DFT results

When the (100) surface of MnFe2Pt in I4/mmm (5.4 Å film) is calculated with HSE06 hybrid DFT (remark: not the ground state), the calculated electronic band gap is 0.0 eV.

We ran HSE06 hybrid DFT on W3Se2 in I4/mmm and found that its calculated electronic band gap is 0.0 eV.